Task: estimate the SCAN result for AuZnH2 [P4/mmm].
Answer: energy of formation 0.53 eV per atom

Task: estimate the PET-OMAD-S (machine-learned potential) result for rhombohedral GeSiCSn [R3m] (remark: doubtful: it includes the strain energy of another functional's geometry).
Answer: energy of formation 0.22 eV per atom

Q: What does r2SCAN meta-GGA give for orthorhombic Co2PtNi [Cmmm] (remark: doubtful: it includes the strain energy of another functional's geometry)?
A: The energy of formation is -0.06 eV per atom.

Task: estimate the PBE+U result for hexagonal Rb3Fe2F9 [P63/mmc].
Answer: energy of formation -2.89 eV per atom